Formula & System & Functional & Remark & Result \\
\hline
Cl/Si(100) at a coverage of 10.2 atoms/nm² (starting from the clean p(2×2) buckled-dimer surface) & one impact of a neutral 25 eV Kr atom, incident along the normal, aimed at a point 0.1 Å from the highest Si atom, on a line that passes 1.85 Å from Cl 1.0 Å above the top and 0.10 Å from Si at the top, slab at 0 K & r2SCAN molecular dynamics & not checked against measurements; a longer run might end differently; one trajectory, not a mean & number of the slab's bonds left broken (between the atoms that remain, after relaxing) 3; number of new bonds in the slab (between the atoms that remain, after relaxing) 4 \\
hydroxylated α-cristobalite SiO₂(101) (single silanols, 4.9 OH/nm²) & C atom (in C10H10O3Sc; bonded to H, O and 2 C; one of 2 alike) of the adsorbed product of the step O-Sc(C5H5)2* + O3 → O-Sc(C5H5)(C5H5O3)* (earlier: ScCp3 binds at O-H and loses Cp as CpH), coverage 0.61 per nm² & HSE06 ΔSCF on r2SCAN+rVV10 geometries & its lab check passed, but had no case like this; the product may have lower forms & core-level C 1s binding energy (from the vacuum level of the adsorbate-free surface, calibrated to one measured line) 291.80 eV \\